First-principles data

Calculations on the V<sub>Ga</sub>–H<sub>i</sub> center in gallium mononitride (charge -2, Cs symmetry, local vibrational mode: the 2nd highest of 4, a bend or wag of H across its bond to N) with HSE06 at r2SCAN's lattice yield a harmonic wavenumber of 1064 cm-1.
With r2SCAN-D4//ωB97X-D3(BJ), we obtain for gas-phase TeO<sub>3</sub> fragmenting into TeO<sub>2</sub> and atomic oxygen (remark: not checked against measurements) a bond dissociation energy (BDE) at 0 K of 1.99 eV.
Calculations on a vacuum-separated ZrO<sub>2</sub> (101) slab containing 5 cation planes and constructed from the tetragonal structure (space group P42/nmc) (hkl in the 3.6 × 3.6 × 5.2 Å cell setting, 2×1 surface supercell, pristine surfaces) with r2SCAN+rVV10 (remark: not checked against measurements; the k-mesh can miss a band edge) yield an ionization energy averaged over both surfaces of 7.15 eV, a mean of the top- and bottom-surface EAs of 2.92 eV and a calculated bandgap (counting any surface states) of 4.22 eV.
Calculations on the complex of two copper atoms replacing two aluminum atoms in cubic aluminium in No. 225 (cell with 108 lattice sites, actual separation 4.86 Å, nominal site separation 4.88 Å, 2 mutual host neighbours) with r²SCAN yield a change in total relaxation volume on association of the two defects of 0.5 Å³, a maximum displacement d<sub>max</sub> of the host atoms of 0.04 Å, a net Bader charge of copper of -0.81 e, a shortest copper-aluminum distance of 2.76 Å and an off-centre shift of copper relative to its lattice site of 0.01 Å.